## RuAuSn4 (space group P4/mmm, #123)
r²SCAN results
energy of formation: -0.10 eV per atom

## KLuSe2 (space group P-3m1, #164)
rev-vdW-DF2 results
energy of formation: -1.73 eV per atom

## La2OCl (space group R-3m, #166)
BEEF-vdW results
energy of formation: -2.26 eV per atom

## AgZnVSO3 (space group P1, #1)
GGA-PBEsol results
energy of formation: -1.38 eV per atom